First-principles data

LAK on r2SCAN geometries gives an O atom (bonded to 3 In and 1 Ga at 2.00 to 2.26 Å) in amorphous InGaZnO4 of low density (5.53 g/cm³) (defect-free, quenched sample 3) (remark: such values missed their lab check; a learned potential made the glass) a ¹⁷O QCC (C_Q) of -2.42 MHz.